First-principles data

RPBE//r²SCAN+rVV10 gives the reaction O(surface) + 1/2 S2(g) → S(surface) + 1/2 O2(g) on initially bare rutile TiO2(110), after replacing 1.7 O per nm² by S (1.15 nm² cell) (remark: not checked against measurements; sensitive to the slab's thickness) a mean reaction energy (from zero up to this coverage) of 2.49 eV.